According to HLE17, Cu (+1.5% [001] uniaxial strain) has a computed band gap of 0.00 eV. As measured, unstrained Cu (Fm-3m) has a band gap of 0 eV (a metal, no gap).
At the PBEsol level, AgGdO$_{2}$ (space group P6$_{3}$/mmc) shows a volume of 16.8 Å³/atom.
At the PBEsol level, Al$_{4}$Te$_{3}$O$_{3}$ (space group Cm) shows a volume of 21.4 Å³/atom.
At the r2SCAN level, Ga$_{2}$CaSb (space group P4/mmm) shows a density of states within about 0.2 eV of the Fermi level of 0.388 states/eV per atom.
According to SOGGA, PbCu$_{2}$SeS$_{2}$ (space group Cc) (in the unit cell of Cu$_{2}$GeSeS$_{2}$) has a density of states within about 0.4 eV of the Fermi level of 0.398 states/eV per atom.
According to HSE06, Sn$_{3}$Ag$_{3}$Y$_{3}$SrBa$_{2}$ (space group Imm2) (ε$_{biax}$ = +2% in the (100) plane, all other strains zero) has a computed band gap of 0.00 eV.
At the LDA level, Sn$_{3}$GaMg$_{4}$Ba$_{2}$ (space group P$\bar{4}$m2) (+1.5% [001] uniaxial strain) shows a density of states within about 0.2 eV of the Fermi level of 0.376 states/eV per atom.
At the TPSSh level, In2GaAlN4 (space group Imm2) (+2% biaxial strain in the (001) plane) shows a computed band gap of 0.97 eV.
According to PBEsol, ZnPb$_{5}$Se$_{3}$Te$_{3}$ (space group P3m1) (remark: doubtful: the gap is so narrow that the bands may be inverted) has an electron effective mass of 0.16 m_e.
According to r2SCAN, AuTlS$_{2}$ (space group Cmcm) has a formation energy of -0.22 eV/atom.
According to r²SCAN+D3(BJ)-ATM+SOC, MgCdRh8Zn4Sn2 (space group I4/mmm) has a formation energy of -0.50 eV/atom.
According to EAM (force field), Ni$_{4}$Ta$_{3}$ (space group I4/mmm) (remark: doubtful: it relaxed to a cell whose proportions differ from the given one's by over 8%) has an elastic constant C11 of 122.4 GPa, an elastic constant C12 of 144.5 GPa, an elastic constant C13 of 117.2 GPa, an elastic constant C33 of 168.8 GPa and an elastic constant C44 of 64.62 GPa.